First-principles data

monoclinic MnCuP4 in P2/m by SevenNet-l3i5 (machine-learned potential) -> Voigt–Reuss–Hill shear modulus 48.13 GPa, Young's modulus (Voigt–Reuss–Hill average) 128.0 GPa, polycrystalline Poisson's ratio ν (Hill average) 0.330, longitudinal sound speed in the polycrystalline material 6.270 km/s, shear sound speed (polycrystalline) 3.162 km/s, Debye temperature from elastic wave velocities 438.6 K
tetragonal AgCuIn in I4mm by PET-MAD-S 1.6 (machine-learned potential) -> Voigt–Reuss–Hill shear modulus 23.44 GPa, Young's modulus (Voigt–Reuss–Hill average) 64.71 GPa, C11 95.09 GPa, C12 86.12 GPa, C13 84.80 GPa, C33 112.5 GPa